With HSE06@PBE, we obtain for KNO3 phase IV (Pnma) (+3% biaxial strain in (001), no Poisson relaxation) a computed lowest direct bandgap of 5.049 eV.
With LDA, we obtain for ordered CdSe0.5Te0.5 (P3m1) a structural energy difference relative to the P-4m2 form of 7.19 meV/atom.